Calculated properties

CdZnMn4O8 (space group F222) by LAK -> maximum local spin moment 3.676 μB
KNa2VO3 (space group Pnma) by r²SCAN -> maximum local spin moment 1.720 μB
Ta3Mn2FeC (space group Fd-3m) by GGA-PBE -> maximum local spin moment 1.470 μB
Ba2SrCr3O9 (space group P1) by r²SCAN -> maximum local spin moment 2.080 μB